Simulation summary

With r2SCAN+rVV10, we obtain for the Bi(0001)/Zr-terminated CaZrO3(010) interface (remark: this method failed a lab check: a work of adhesion's change between two substrates) a W_sep of 0.42 J/m^2, an effective work of adhesion min(W_sep, 2γ_metal) of 0.42 J/m^2 and an angle of contact of 70 deg.

With r2SCAN+rVV10, we obtain for C2/c Ta2O5(100) on Pnma Ca2Si(001) a W_sep of 1.38 J/m^2, a closest atomic contact across the interface of 2.19 Å and a potential step due to the interface dipole of 1.81 eV.

Calculations on a film of Ge2Sb2Te5(0001) [P-3m1] on SrZn2As2(0001) [P-3m1] with r2SCAN+rVV10 yield a W_sep of 0.49 J/m^2, a closest atomic contact across the interface of 2.84 Å and a potential step due to the interface dipole of -0.58 eV.

Calculations on I4mm BaSrTi2O6(100) [perovskite (110)] on R-3m RbErO2(10-11) with r2SCAN+rVV10 yield a W_sep of 1.08 J/m^2, a closest atomic contact across the interface of 1.87 Å and a potential step due to the interface dipole of 3.09 eV.

With r2SCAN+rVV10, we obtain for the Ga(010)/layered boron nitride-structured BN(0001) interface (remark: this method failed its lab check) a W_sep of 0.31 J/m^2, an effective work of adhesion min(W_sep, 2γ_metal) of 0.31 J/m^2 and an angle of contact of 140 deg. In the lab, Ga on BN (cubic) shows a work of adhesion of 0.225 J/m² (1373 K, liquid metal, wetting angle).

Calculations on P42/mnm MgH2(100) on Fddd RuGa2(111) with r2SCAN+rVV10 yield a W_sep of 1.26 J/m^2, a closest atomic contact across the interface of 1.65 Å and a potential step due to the interface dipole of -0.44 eV.

Calculations on a film of NdOBr(001) [P4/nmm] on OsSb2(010) [Pnnm] with r2SCAN+rVV10 yield a W_sep of 0.20 J/m^2, a closest atomic contact across the interface of 3.50 Å and a potential step due to the interface dipole of -0.12 eV.

Calculations on a film of Sb2Te3(0001) [R-3m] on Se(10-10) [P3_121] with r2SCAN+rVV10 yield a W_sep of 0.24 J/m^2, a closest atomic contact across the interface of 3.39 Å and a potential step due to the interface dipole of -0.07 eV.